compound	space group	case	functional	remark	surface energy [J/m2]
Hf5N2	R-3m	(10-14) slab	r²SCAN	-	2.00
KPd2Pb2	I4/mmm	(103) slab	r²SCAN	perhaps lowered by a distortion	0.42
Tm2CoIn8	P4/mmm	(112) slab, without spin polarization	GGA-PBEsol	-	0.99
MnFeAs	P-62m	(10-11) slab	r²SCAN	-	0.95
AgCuAl2S4	I-42m	(103) slab	r²SCAN	-	0.55
BaYSi4N7	P63mc	(0001) surface	r²SCAN	may be polar	1.72
gold(I) sulfide	Pn-3m	(110) slab	r²SCAN	-	0.47
Nb8V	I4/mmm	(109) slab	r²SCAN	-	2.20
Ag4Mn3O8	R32	(01-12) slab	r2SCAN+U	-	1.58
eta-AuSn4	Ccce	(110) slab	r²SCAN	perhaps lowered by a distortion	0.42
AlNb3O9	Pmc21	(001) slab	r²SCAN	may be polar	0.69
Er2PtAu	Pmc21	(011) surface	r²SCAN	-	1.28